[DFT-PBEsol] SrBaF2I2, 2D sheet: ionization potential (IP) = 6.79 eV
[GLLB-SC] Bi4ZnCdS8 (I-4): directional harmonic mean hole mass ⟨1/mh*⟩⁻¹ = 1.271 m₀